1. ScInO3 (Pnma, orthorhombic): GW (G₀W₀@r2SCAN) computed smallest direct gap 4.85 eV, VBM quasiparticle weight Z 0.78, quasiparticle residue at the bottom of the conduction band 0.83, bandgap calculated with spin–orbit coupling (SOC) 4.85 eV, computed Eg^dir (with SOC) 4.85 eV
2. TiTaS4 (C2/m): r2SCAN+rVV10 hyperbolic bandwidth 0.39 eV, mean interband ε″ (800–2500 nm) 5.5
3. Rh (Cmcm): r²SCAN number of 4d electrons per rhodium atom in filled states 8.1, band center ε_4d − EF of occupied Rh states -3.20 eV
4. PdSeO3 (P2_1/m, monoclinic): r2SCAN+rVV10 mean net atomic charge of Pd from Bader analysis 0.96 e, mean net atomic charge of Se from Bader analysis 2.07 e, mean net atomic charge of O from Bader analysis -1.01 e